Relaxed structures from a DFT study of SiCl3 adsorbed on Si-terminated Mo3Si(110) precovered with 5.9 Si per nm²

They can include metastable forms and reference structures, such as a clean host or a free molecule. Learned potentials proposed many of the starting structures, and made any amorphous part.

A slab (Cl3Mo48Si33), relaxed in rev-vdW-DF2 with the first 32 atoms held:
84
Lattice="11.9807 0 0 -3.9936 11.2955 0 0 0 25" pbc="T T F"
Si 5.99 0 6
Si 9.984 1.412 6
Si 1.997 2.824 6
Si 5.99 4.236 6
Si -1.997 5.648 6
Si 1.997 7.06 6
Si 5.99 8.472 6
Si -1.997 9.884 6
Mo 0.499 0.706 6.865
Mo 3.494 0.706 6.865
Mo -0.499 3.53 6.865
Mo 8.486 3.53 6.865
Mo 4.493 6.354 6.865
Mo 7.488 6.354 6.865
Mo 0.499 9.178 6.865
Mo 3.494 9.178 6.865
Mo 7.987 0.706 7.729
Mo 5.99 2.118 7.729
Mo 3.994 3.53 7.729
Mo 1.997 4.942 7.729
Mo 0 6.354 7.729
Mo -1.997 7.766 7.729
Mo 7.987 9.178 7.729
Mo 5.99 10.589 7.729
Mo 1.498 2.118 8.594
Mo 10.483 2.118 8.594
Mo 6.489 4.942 8.594
Mo 9.485 4.942 8.594
Mo 2.496 7.766 8.594
Mo 5.491 7.766 8.594
Mo -1.498 10.589 8.594
Mo 1.498 10.589 8.594
Si 0.006 0.01 9.445
Si 3.988 1.398 9.446
Si 7.995 2.832 9.447
Si -0.006 4.224 9.448
Si 3.997 5.659 9.445
Si 7.986 7.056 9.448
Si 3.989 9.876 9.445
Si 0.006 8.486 9.454
Mo 9.45 0.657 10.302
Mo 6.527 0.76 10.307
Mo 5.455 3.481 10.292
Mo 2.539 3.588 10.303
Mo 1.457 6.301 10.302
Mo -1.457 6.403 10.303
Mo -2.527 9.132 10.318
Mo 6.525 9.228 10.297
Mo 1.994 0.715 11.116
Mo -0.001 2.122 11.144
Mo 9.985 3.533 11.145
Mo 7.989 4.945 11.135
Mo 5.992 6.353 11.138
Mo 3.994 7.765 11.139
Mo 2.003 9.181 11.137
Mo 0.004 10.599 11.152
Mo 4.471 2.065 12.084
Mo 7.521 2.188 12.089
Mo 0.45 4.875 12.097
Mo 3.553 4.997 12.095
Mo 8.445 7.697 12.091
Mo -0.465 7.839 12.09
Mo 4.441 10.528 12.089
Mo 7.525 10.658 12.08
Si 6.057 0.098 12.779
Si 9.894 1.309 12.765
Si 2.086 2.926 12.764
Si 5.926 4.137 12.76
Si -1.923 5.753 12.766
Si 1.917 6.947 12.753
Si 6.072 8.584 12.755
Si -2.09 9.777 12.796
Si 3.18 0.462 13.542
Si 0.648 1.036 13.607
Si -0.713 3.226 13.645
Si 8.712 3.822 13.631
Si 7.249 6.072 13.636
Si 4.687 6.673 13.632
Si 3.35 8.847 13.634
Si 0.856 9.357 13.618
Si 3.572 0.623 15.855
Cl 5.57 0.66 16.367
Cl 2.758 2.394 16.532
Cl -1.326 10.367 16.862

A slab (Cl3Mo48Si33), relaxed in rev-vdW-DF2 with the first 32 atoms held:
84
Lattice="11.9807 0 0 -3.9936 11.2955 0 0 0 25" pbc="T T F"
Si 5.99 0 6
Si 9.984 1.412 6
Si 1.997 2.824 6
Si 5.99 4.236 6
Si -1.997 5.648 6
Si 1.997 7.06 6
Si 5.99 8.472 6
Si -1.997 9.884 6
Mo 0.499 0.706 6.865
Mo 3.494 0.706 6.865
Mo -0.499 3.53 6.865
Mo 8.486 3.53 6.865
Mo 4.493 6.354 6.865
Mo 7.488 6.354 6.865
Mo 0.499 9.178 6.865
Mo 3.494 9.178 6.865
Mo 7.987 0.706 7.729
Mo 5.99 2.118 7.729
Mo 3.994 3.53 7.729
Mo 1.997 4.942 7.729
Mo 0 6.354 7.729
Mo -1.997 7.766 7.729
Mo 7.987 9.178 7.729
Mo 5.99 10.589 7.729
Mo 1.498 2.118 8.594
Mo 10.483 2.118 8.594
Mo 6.489 4.942 8.594
Mo 9.485 4.942 8.594
Mo 2.496 7.766 8.594
Mo 5.491 7.766 8.594
Mo -1.498 10.589 8.594
Mo 1.498 10.589 8.594
Si 3.99 1.403 9.447
Si -0.005 4.229 9.448
Si 7.982 7.053 9.448
Si 0.004 8.477 9.425
Si 3.986 9.877 9.447
Si 11.973 0.008 9.454
Si 7.989 2.826 9.466
Si 4.003 5.643 9.454
Mo 9.415 0.678 10.319
Mo 6.538 0.774 10.311
Mo 5.488 3.455 10.319
Mo 2.54 3.569 10.31
Mo 1.468 6.306 10.296
Mo -1.464 6.401 10.286
Mo -2.531 9.134 10.296
Mo 6.512 9.232 10.31
Mo 1.985 0.699 11.144
Mo 0 2.123 11.131
Mo 9.975 3.526 11.148
Mo 7.987 4.932 11.148
Mo 5.996 6.355 11.131
Mo 3.991 7.752 11.144
Mo 1.99 9.165 11.115
Mo -0.009 10.579 11.115
Mo -0.443 7.844 12.05
Mo 4.396 2.043 12.085
Mo 0.48 4.882 12.073
Mo 3.538 4.999 12.099
Mo 8.436 7.728 12.073
Mo 4.454 10.472 12.085
Mo 7.528 10.649 12.099
Mo 7.533 2.181 12.394
Si 6.044 0.075 12.698
Si -1.877 5.818 12.736
Si 9.922 1.266 12.769
Si 2.039 2.911 12.785
Si 5.873 4.129 12.769
Si 1.929 6.968 12.763
Si 6.059 8.54 12.785
Si -2.061 9.789 12.764
Si 3.406 0.304 13.634
Si 0.544 1.102 13.647
Si -0.758 3.321 13.617
Si 8.798 3.972 13.636
Si 7.378 6.041 13.617
Si 4.851 6.528 13.648
Si 3.144 8.96 13.634
Si 0.681 9.435 13.614
Si 7.343 1.916 14.974
Cl 6.224 0.318 15.837
Cl 9.137 1.604 16.061
Cl 6.435 3.497 16.056

A slab (Cl3Mo48Si33), relaxed in rev-vdW-DF2 with the first 32 atoms held:
84
Lattice="11.9807 0 0 -3.9936 11.2955 0 0 0 25" pbc="T T F"
Si 5.99 0 6
Si 9.984 1.412 6
Si 1.997 2.824 6
Si 5.99 4.236 6
Si -1.997 5.648 6
Si 1.997 7.06 6
Si 5.99 8.472 6
Si -1.997 9.884 6
Mo 0.499 0.706 6.865
Mo 3.494 0.706 6.865
Mo -0.499 3.53 6.865
Mo 8.486 3.53 6.865
Mo 4.493 6.354 6.865
Mo 7.488 6.354 6.865
Mo 0.499 9.178 6.865
Mo 3.494 9.178 6.865
Mo 7.987 0.706 7.729
Mo 5.99 2.118 7.729
Mo 3.994 3.53 7.729
Mo 1.997 4.942 7.729
Mo 0 6.354 7.729
Mo -1.997 7.766 7.729
Mo 7.987 9.178 7.729
Mo 5.99 10.589 7.729
Mo 1.498 2.118 8.594
Mo 10.483 2.118 8.594
Mo 6.489 4.942 8.594
Mo 9.485 4.942 8.594
Mo 2.496 7.766 8.594
Mo 5.491 7.766 8.594
Mo -1.498 10.589 8.594
Mo 1.498 10.589 8.594
Si 3.991 1.403 9.447
Si -0.005 4.229 9.448
Si 7.982 7.052 9.448
Si 0.004 8.477 9.425
Si 3.986 9.877 9.447
Si 11.974 0.008 9.454
Si 7.99 2.827 9.466
Si 4.004 5.644 9.454
Mo 9.416 0.678 10.319
Mo 6.539 0.775 10.311
Mo 5.489 3.455 10.32
Mo 2.541 3.569 10.309
Mo 1.469 6.306 10.296
Mo -1.463 6.401 10.286
Mo -2.531 9.133 10.295
Mo 6.512 9.232 10.309
Mo 1.987 0.699 11.144
Mo 0.001 2.123 11.13
Mo 9.976 3.525 11.148
Mo 7.988 4.931 11.148
Mo 5.997 6.354 11.131
Mo 3.992 7.752 11.144
Mo 1.991 9.165 11.115
Mo -0.008 10.578 11.115
Mo 4.398 2.042 12.085
Mo 0.483 4.88 12.073
Mo 3.539 4.998 12.098
Mo 8.437 7.726 12.072
Mo -0.442 7.843 12.05
Mo 4.457 10.471 12.086
Mo 7.529 10.648 12.098
Mo 7.535 2.181 12.394
Si 6.047 0.075 12.698
Si -1.874 5.817 12.737
Si 9.925 1.265 12.769
Si 2.042 2.91 12.784
Si 5.875 4.128 12.771
Si 1.931 6.967 12.765
Si 6.06 8.539 12.785
Si -2.06 9.787 12.763
Si 3.403 0.306 13.635
Si 0.552 1.097 13.646
Si -0.755 3.318 13.617
Si 8.802 3.971 13.636
Si 7.381 6.038 13.617
Si 4.855 6.525 13.648
Si 3.14 8.963 13.634
Si 0.678 9.437 13.614
Si 7.355 1.911 14.974
Cl 6.192 0.344 15.835
Cl 9.152 1.532 16.037
Cl 6.507 3.509 16.082

A slab (Cl3Mo48Si33), relaxed in rev-vdW-DF2 with the first 32 atoms held:
84
Lattice="11.9807 0 0 -3.9936 11.2955 0 0 0 25" pbc="T T F"
Si 5.99 0 6
Si 9.984 1.412 6
Si 1.997 2.824 6
Si 5.99 4.236 6
Si -1.997 5.648 6
Si 1.997 7.06 6
Si 5.99 8.472 6
Si -1.997 9.884 6
Mo 0.499 0.706 6.865
Mo 3.494 0.706 6.865
Mo -0.499 3.53 6.865
Mo 8.486 3.53 6.865
Mo 4.493 6.354 6.865
Mo 7.488 6.354 6.865
Mo 0.499 9.178 6.865
Mo 3.494 9.178 6.865
Mo 7.987 0.706 7.729
Mo 5.99 2.118 7.729
Mo 3.994 3.53 7.729
Mo 1.997 4.942 7.729
Mo 0 6.354 7.729
Mo -1.997 7.766 7.729
Mo 7.987 9.178 7.729
Mo 5.99 10.589 7.729
Mo 1.498 2.118 8.594
Mo 10.483 2.118 8.594
Mo 6.489 4.942 8.594
Mo 9.485 4.942 8.594
Mo 2.496 7.766 8.594
Mo 5.491 7.766 8.594
Mo -1.498 10.589 8.594
Mo 1.498 10.589 8.594
Si 0.005 0.007 9.448
Si 7.99 2.833 9.447
Si 4.002 5.654 9.447
Si 7.983 7.054 9.425
Si 0.005 8.479 9.448
Si 3.991 1.409 9.466
Si 0.007 4.228 9.454
Si 3.984 9.887 9.454
Mo 9.44 0.667 10.309
Mo 6.492 0.78 10.32
Mo 5.442 3.461 10.311
Mo 2.566 3.557 10.319
Mo 1.476 6.299 10.31
Mo -1.462 6.397 10.295
Mo -2.529 9.13 10.286
Mo 6.519 9.225 10.296
Mo 2.006 0.71 11.149
Mo 0 2.112 11.13
Mo 9.995 3.537 11.144
Mo 7.997 4.952 11.115
Mo 5.998 6.366 11.115
Mo 3.996 7.778 11.144
Mo 1.991 9.176 11.131
Mo 0.001 10.6 11.148
Mo 8.431 7.687 12.05
Mo 7.585 2.192 12.086
Mo 0.461 4.883 12.098
Mo 3.532 5.058 12.085
Mo -0.448 7.804 12.072
Mo 4.45 10.531 12.098
Mo 7.506 10.651 12.072
Mo 4.447 2.054 12.394
Si 5.936 4.159 12.697
Si -2.118 9.713 12.737
Si 6.107 0.106 12.771
Si 9.941 1.324 12.784
Si 2.058 2.969 12.769
Si -1.931 5.743 12.763
Si 1.929 6.991 12.785
Si 6.058 8.562 12.764
Si 3.179 0.265 13.636
Si 0.756 0.915 13.617
Si -0.548 3.137 13.646
Si 8.577 3.932 13.634
Si 7.309 6.094 13.614
Si 4.848 6.565 13.635
Si 3.134 9.005 13.648
Si 0.608 9.493 13.616
Si 4.629 2.324 14.974
Cl 5.785 3.895 15.836
Cl 2.833 2.691 16.042
Cl 5.488 0.727 16.076

A slab (Cl3Mo48Si33), relaxed in rev-vdW-DF2 with the first 32 atoms held:
84
Lattice="11.9807 0 0 -3.9936 11.2955 0 0 0 25" pbc="T T F"
Si 5.99 0 6
Si 9.984 1.412 6
Si 1.997 2.824 6
Si 5.99 4.236 6
Si -1.997 5.648 6
Si 1.997 7.06 6
Si 5.99 8.472 6
Si -1.997 9.884 6
Mo 0.499 0.706 6.865
Mo 3.494 0.706 6.865
Mo -0.499 3.53 6.865
Mo 8.486 3.53 6.865
Mo 4.493 6.354 6.865
Mo 7.488 6.354 6.865
Mo 0.499 9.178 6.865
Mo 3.494 9.178 6.865
Mo 7.987 0.706 7.729
Mo 5.99 2.118 7.729
Mo 3.994 3.53 7.729
Mo 1.997 4.942 7.729
Mo 0 6.354 7.729
Mo -1.997 7.766 7.729
Mo 7.987 9.178 7.729
Mo 5.99 10.589 7.729
Mo 1.498 2.118 8.594
Mo 10.483 2.118 8.594
Mo 6.489 4.942 8.594
Mo 9.485 4.942 8.594
Mo 2.496 7.766 8.594
Mo 5.491 7.766 8.594
Mo -1.498 10.589 8.594
Mo 1.498 10.589 8.594
Si 0.006 0.009 9.448
Si 3.984 1.404 9.446
Si 7.996 2.836 9.445
Si 4.001 5.656 9.448
Si 7.981 7.048 9.45
Si 0.002 8.475 9.447
Si 3.989 9.873 9.446
Si -0.009 4.226 9.451
Mo 9.444 0.65 10.304
Mo 6.525 0.757 10.293
Mo 5.452 3.472 10.304
Mo 2.531 3.582 10.303
Mo 1.463 6.302 10.3
Mo -1.465 6.399 10.318
Mo -2.533 9.127 10.3
Mo 6.526 9.228 10.303
Mo 1.996 0.704 11.142
Mo 0 2.114 11.141
Mo 9.979 3.52 11.134
Mo 7.979 4.935 11.13
Mo 5.987 6.353 11.142
Mo 3.992 7.764 11.143
Mo 1.995 9.176 11.136
Mo 0 10.587 11.136
Mo 4.457 2.047 12.091
Mo 7.518 2.159 12.084
Mo 0.455 4.878 12.084
Mo 3.543 5.006 12.094
Mo 8.439 7.704 12.083
Mo -0.453 7.83 12.093
Mo 4.438 10.532 12.091
Mo 7.532 10.657 12.093
Si 6.058 0.096 12.758
Si 9.904 1.311 12.771
Si 2.078 2.93 12.762
Si 5.923 4.125 12.77
Si -1.915 5.766 12.8
Si 1.922 6.951 12.761
Si 6.062 8.584 12.763
Si -2.074 9.776 12.761
Si 8.706 3.855 13.54
Si 3.27 0.409 13.631
Si 0.734 0.986 13.639
Si -0.632 3.183 13.609
Si 7.215 6.105 13.609
Si 4.683 6.668 13.64
Si 3.289 8.869 13.631
Si 0.71 9.48 13.635
Si 8.458 3.469 15.844
Cl 9.165 1.611 16.392
Cl 6.473 3.534 16.404
Cl 9.482 4.896 16.918

A slab (Mo48Si32), relaxed in rev-vdW-DF2 with the first 32 atoms held:
80
Lattice="11.9807 0 0 -3.9936 11.2955 0 0 0 25" pbc="T T F"
Si 5.99 0 6
Si 9.984 1.412 6
Si 1.997 2.824 6
Si 5.99 4.236 6
Si -1.997 5.648 6
Si 1.997 7.06 6
Si 5.99 8.472 6
Si -1.997 9.884 6
Mo 0.499 0.706 6.865
Mo 3.494 0.706 6.865
Mo -0.499 3.53 6.865
Mo 8.486 3.53 6.865
Mo 4.493 6.354 6.865
Mo 7.488 6.354 6.865
Mo 0.499 9.178 6.865
Mo 3.494 9.178 6.865
Mo 7.987 0.706 7.729
Mo 5.99 2.118 7.729
Mo 3.994 3.53 7.729
Mo 1.997 4.942 7.729
Mo 0 6.354 7.729
Mo -1.997 7.766 7.729
Mo 7.987 9.178 7.729
Mo 5.99 10.589 7.729
Mo 1.498 2.118 8.594
Mo 10.483 2.118 8.594
Mo 6.489 4.942 8.594
Mo 9.485 4.942 8.594
Mo 2.496 7.766 8.594
Mo 5.491 7.766 8.594
Mo -1.498 10.589 8.594
Mo 1.498 10.589 8.594
Si 0.006 0.008 9.448
Si 3.987 1.403 9.448
Si 7.993 2.832 9.448
Si -0.006 4.228 9.448
Si 3.999 5.656 9.448
Si 7.981 7.051 9.448
Si 0.006 8.48 9.448
Si 3.988 9.876 9.448
Mo 9.448 0.654 10.303
Mo 6.526 0.758 10.304
Mo 5.455 3.479 10.304
Mo 2.533 3.582 10.303
Mo 1.461 6.302 10.303
Mo -1.461 6.405 10.303
Mo -2.533 9.125 10.304
Mo 6.526 9.23 10.303
Mo 1.996 0.706 11.139
Mo 0.001 2.119 11.138
Mo 9.984 3.53 11.14
Mo 7.987 4.941 11.14
Mo 5.99 6.353 11.14
Mo 3.994 7.766 11.14
Mo 1.998 9.178 11.138
Mo 0 10.589 11.14
Mo 4.448 2.054 12.091
Mo 7.534 2.183 12.09
Mo 0.454 4.877 12.092
Mo 3.541 5.007 12.09
Mo 8.44 7.7 12.091
Mo -0.455 7.83 12.09
Mo 4.447 10.525 12.092
Mo 7.534 10.652 12.091
Si 6.064 0.105 12.762
Si 9.911 1.306 12.762
Si 2.072 2.929 12.762
Si 5.916 4.131 12.766
Si -1.922 5.752 12.763
Si 1.922 6.955 12.762
Si 6.064 8.576 12.763
Si -2.071 9.778 12.765
Si 3.277 0.4 13.626
Si 0.703 1.017 13.625
Si -0.708 3.224 13.626
Si 8.709 3.828 13.628
Si 7.271 6.048 13.629
Si 4.699 6.663 13.628
Si 3.275 8.879 13.626
Si 0.724 9.474 13.625
